With r2SCAN shifted to the HSE06 gap, we obtain for LiAc2TcO6 [#14] a n at 589 nm of 1.27 and an absorption coefficient at 589 nm from direct transitions of 5.7 per μm.
With r2SCAN shifted to the HSE06 gap, we obtain for InVSe3 [#11] a n_b(589 nm) of 3.48, a RI at 589 nm (almost normal to the bc plane) of 3.51 and a refractive index at 589 nm at 9° to the c axis of 4.38.
With r2SCAN+rVV10 shifted to the HSE06 gap, we obtain for Cs6I5 [#12] a n_b(589 nm) of 1.45, a refractive index at 589 nm in a direction 39° from the a axis of 1.45 and a refractive index at 589 nm at 19° to the c axis of 1.48.
Calculations on Lu5Ru2O12 [C2/m] with r2SCAN shifted to the HSE06 gap yield a refractive index at 589 nm at 8° to the c axis of 2.03, an index of refraction at 589 nm for light polarized almost perpendicular to the ac-plane of 2.32 and a RI at 589 nm (almost normal to the bc plane) of 2.69.